Simulation summary

TiMo (C2/m) was studied in r2SCAN+SOC, where its DOS near E$_{F}$ (about ±0.2 eV) equals 1.208 states/eV per atom.

Within WC, dimanganese boride (Mn$_{2}$B) (I4/mcm) is found to have a DOS near E$_{F}$ (about ±0.2 eV) of 0.818 states/eV per atom.